Computed values

Calculations on LaRh2Si2N (I4/mmm) with WC yield a density of states N(E) averaged over approximately EF ± 0.2 eV of 0.377 states/eV per atom.
With HSE06, we obtain for the (11-20) surface of Zr3N2 (R3m) (4.8 Å film) a density of states N(E) averaged over approximately EF ± 0.2 eV of 0.490 states/eV per atom.
Calculations on the intermetallic Ti2Nb2In (110) surface (C2/m) (12.7 Å thick film) with HSE06 yield a density of states N(E) averaged over approximately EF ± 0.2 eV of 0.918 states/eV per atom.
Calculations on the intermetallic Ti2Nb (001) surface (I4/mmm) (13.1 Å thick film) with PBEsol yield a density of states N(E) averaged over approximately EF ± 0.2 eV of 1.702 states/eV per atom.